compound, space group, case, functional, remark, result
ZnTe, F-43m, "Sn on Te's site, with the pure elements as reservoirs", r2SCAN+rVV10 with HSE06 band edges, not checked against measurements, formation energy with the Fermi level at midgap 2.81 eV; thermodynamically stable charge state at EF = E_VBM + Eg/2 -1 e
indium arsenide InAs, -, "interstitial P (P_i), with the pure elements as reservoirs", HSE06, a lower state may be missing; not checked against measurements, formation energy with the Fermi level at midgap 2.47 eV; thermodynamically stable charge state at EF = E_VBM + Eg/2 1 e; energy of formation for net charge +1 with the electron chemical potential at the VBM 2.26 eV
monoclinic HfO2, No. 14, "Mo-on-Hf substitution (Mo_Hf), with the pure elements as reservoirs", r2SCAN with HSE06 band edges, not checked against measurements, formation energy with the Fermi level at midgap 5.81 eV; thermodynamically stable charge state at EF = E_VBM + Eg/2 0.00 e
alpha-quartz GeO2, -, "Si-on-Ge substitution (Si_Ge), with the pure elements as reservoirs", rev-vdW-DF2 with HSE06 band edges, not checked against measurements, formation energy with the Fermi level at midgap -3.56 eV; thermodynamically stable charge state at EF = E_VBM + Eg/2 0.00 e